First-principles data

ZnFeV [#107] / r²SCAN / number of electrons in occupied 3d states per V atom 4.1 / occupied V 3d band center relative to the Fermi level -2.16 eV / number of electrons in occupied 3d states per Fe atom 6.8 / occupied Fe 3d band center relative to the Fermi level -3.02 eV / number of electrons in occupied 3d states per Zn atom 9.9 / occupied Zn 3d band center relative to the Fermi level -7.67 eV